formula  symmetry  case  method  density of states within about 0.4 eV of the Fermi level [states/eV per atom]  spin polarisation near the Fermi level [%]  net spin moment of the cell [μB]  largest spin moment on one atom [μB]
Mn$_3$Co$_2$Pt$_3$Ni$_4$  P4mm, no. 99  silver replacing nickel (next to 4 Mn, 4 Ni and 4 Pt), dopant: Ag, 25%  TASK  0.637  -49.96  18.62  4.223